Simulation summary

| crystal | space group | functional | mean spacing of the layers [Å] |
|---|---|---|---|
| In3Ga3S2Se4 | Cm | r²SCAN+D3(BJ) | 8.241 |
| PdTaNbSe₆ | Cm | PBE+D3(BJ) | 6.042 |
| BiSb₃Se₃Te₃ | Pm | PBE+D3(BJ) | 9.706 |
| AgSbBr4 | P2/m | PBE+D3(BJ) | 6.238 |
| TaMoS₂Se₂ | Cm | PBE+D3(BJ) | 6.073 |
| Sn₂GeSe₆ | C2/m | PBE+D3(BJ) | 6.010 |
| WSeS | C2/m | PBE+D3(BJ) | 6.284 |
| BiGaTa₂Se₈ | P2 | PBE+D3(BJ) | 5.864 |
| Sn₂PtSSe₅ | Cm | rev-vdW-DF2 | 6.022 |
| WMoS₂Se₂ | Cm | PBE+D3(BJ) | 6.205 |
| TaNbO₂S₂ | Cm | PBE+D3(BJ) | 5.673 |
| AgF₂ | P2₁/c | PBE+D3(BJ) | 3.027 |